1. Sc4P3S [Cmmm], +1.6% biaxial strain in the (100) plane: SevenNet-0 (machine-learned potential) energy relative to the unstrained cell 4.539 meV/atom, mean in-plane stress, positive in tension 2.393 GPa
2. monoclinic C6H6Se4 [P2_1]: DFT (LDA) calculated band gap 0.7 eV
3. rhombohedral AlSCl [R3m], uniaxial strain ε = -0.8% along [11-20]: r2SCAN+D3(BJ) onset of strong absorption (10 per μm) 5.602 eV, reflectance at 589 nm 11.57 %, refractive index at 589 nm 2.031, extinction coefficient at 589 nm 0.000, refractive index at 193 nm 3.201, extinction coefficient at 193 nm 1.079
4. monoclinic Ga5N3As2 [C2]: Hartree-Fock calculated smallest direct gap 7.874 eV
5. β-PbO [Pbcm], -0.8% uniaxial strain along [001]: GLLB-SC electron effective mass 0.43 electron masses
6. trigonal RuCo4Ni5 intermetallic [P3m1]: PET-OMat-S (machine-learned potential) formation energy 0.1 eV per atom
7. orthorhombic SnPtS4 (tin platinum sulfide) [Imma], cell parameters taken from SnPtSe4: SG4 hole mass (harmonic mean over directions) 0.876 m_e
8. tetragonal ZnY2SnN4 (zinc yttrium tin nitride) [I-42m]: DFT-PBEsol (remark: without LO-TO splitting) highest zone-center phonon 603 cm⁻¹
9. rhombohedral Cd3Zn5Te8 (cadmium zinc telluride) [R3m]: DFT-PBEsol volume 30 Å³ per atom
10. Hg4Se3Te [R3m], -1% biaxial strain in the (0001) plane: CHGNet 0.3.0 (machine-learned potential) energy relative to the unstrained cell 0.419 meV/atom, mean in-plane stress, positive in tension -0.143 GPa
11. tetragonal IrAl8 intermetallic [I4/mmm], under 10 GPa: mBEEF density of states within about 0.2 eV of the Fermi level 0.389 states/eV per atom
12. USn [Pm-3m]: DFT-PBEsol density of states within about 0.2 eV of the Fermi level 2.668 states/eV per atom, mean Fermi velocity 1.480 10⁵ m/s, spin polarisation near the Fermi level 69.58 %, largest spin moment on one atom 2.492 μB